First-principles data

Formula, Symmetry, Case, Functional, Remark, Result
Zr3Fe2Cu, -, "(110) film, about 9 Å thick, with Ag for the outermost Cu", DFT (r2SCAN), -, calculated E_g 0.00 eV
RbMnVBr6, "P312, #149", -, hybrid DFT (HSE06), -, maximum local spin moment 4.558 μ_B
Rh2ZnSn4, "R-3m, #166", "substitutional Ag on the Zn site, site fraction 1/4", DFT (r2SCAN), -, "unit-cell edge length a 4.328 angstrom; c 27.11 angstrom; ⟨d_NN⟩ (dopant site, 2-fold coordination) 2.800 angstrom; volume change per atom 0.661 %"
In2Al3P3As2(0 1 0) surface, "Cm, #8", film thickness 4.0 Å, HISS+SOC, -, electron affinity 3.40 eV
MgLaNi2Ga2(11-20) surface, "P-3m1, #164", film thickness 4.2 Å, DFT (LDA), doubtful: it includes the strain energy of another functional's geometry, E_surf 1.31 J m-2
Pt4Cu3, "R3, #146", "substitutional Au on the Pt site (site 1 of 2), site fraction 1/16", vdW-DF2, doubtful: it includes the strain energy of another functional's geometry, substitution energy E_sub 0.27 eV
Mo2P3, "P-6m2, #187", -, DFT (PBEsol), -, density of states within about 0.4 eV of the Fermi energy 0.220 states/eV per atom
Ta3C2, "R-3c, #167", -, DFT (r2SCAN), -, unit-cell edge length a 5.456 angstrom; c 14.94 angstrom; volumetric mass density 14.67 g cm⁻³; ⟨d_NN⟩ 2.164 angstrom; minimum distance between any two atoms 2.164 angstrom